Compound & Space group & Case & Theory & Surface energy per unit area [J m-2] \\
\hline
tetragonal CoAl$_{2}$ & I4/mmm & (001)-oriented surface, 4.1 Å film & PBEsol & 1.69 \\